DFT results

1. MgCu2-type ScAl2, Hf substitutional on Sc (Hf_Sc), substituted fraction x = 1/8: AM05 (remark: doubtful: it includes the strain energy of another functional's geometry) substitutional energy 0.11 eV
2. TiPtCu4 (space group No. 216), Ta substitutional on Ti (Ta_Ti), substituted fraction x = 1/4: r²SCAN substitutional energy 0.56 eV
3. LaSn2Sb (space group No. 123), Ge substitutional on Sb (Ge_Sb), substituted fraction x = 1/8: r2SCAN+D3(BJ) substitutional energy 0.51 eV
4. NiSi2 (space group I4/mmm), Mn substituting for Ni, under -0.75% of biaxial strain in the (001) plane, 1 in 8: WC (remark: doubtful: it includes the strain energy of another functional's geometry) substitutional energy -0.18 eV